## β-gallium oxide, pair made of C on the O site and a vacant O site, at O sites with 3 Ga neighbors (average 1.91 Å) and 4 Ga neighbors (average 2.01 Å), spin moment 1 μB in the -1 charge state and 0 μB in the -2 charge state, with the -2 charge state in a metastable structure
HISS results
remark: one charge is never the lowest (negative U); the host also self-traps holes; such values missed their lab check
vertical luminescence energy for valence-band hole capture, initial defect charge -2: 3.43 eV

## monoclinic hafnium oxide, pair made of Sn on the Hf site and Ta on the Hf site, N↑ − N↓ equivalent to 0 μB at q = -1 and 1 μB at q = -2, higher-lying local minimum at q = -1
HISS results
remark: such values missed their lab check
vertical luminescence energy for conduction-band electron capture, initial defect charge -1: 0.15 eV
vertical optical transition energy for electron ionization at q = -2: 2.08 eV

## 4H-silicon carbide, pair made of B on the C site and Mg on the Si site, on the quasi-cubic site of C and the quasi-cubic site of Si, net spin 1 μB at charge +2 and 2 μB at charge +1
r2SCAN results
remark: it has rearranged away from the named sites; one charge is never the lowest (negative U); the same atoms are lower as another defect; such energies were too low in their lab check
vertical luminescence energy for conduction-band electron capture, initial defect charge +2: 1.04 eV
vertical optical transition energy for electron ionization at q = +1: 1.88 eV
vertical luminescence energy for valence-band hole capture, initial defect charge +1: 0.73 eV
vertical hole photoionization energy of the defect in charge state +2: 1.57 eV

## diamond cubic Si in Fd-3m, Au on Si's site next to interstitial Mn, net spin 4 μB at charge 0 and 5 μB at charge -1
r2SCAN results
remark: such energies were too low in their lab check
vertical luminescence energy for conduction-band electron capture, initial defect charge 0: 0.05 eV
vertical optical transition energy for electron ionization at q = -1: 0.18 eV
vertical luminescence energy for valence-band hole capture, initial defect charge -1: 0.59 eV
vertical hole photoionization energy of the defect in charge state 0: 0.72 eV

## alpha-quartz SiO2 in P3221, Hf on Si's site next to interstitial F, net spin 0 μB at charge +1 and 1 μB at charge 0, in a metastable form at charge +1
HISS results
remark: the same atoms are lower as another defect; a lower electronic state was found; such values missed their lab check
vertical luminescence energy for conduction-band electron capture, initial defect charge +1: 2.93 eV
vertical hole photoionization energy of the defect in charge state +1: 6.05 eV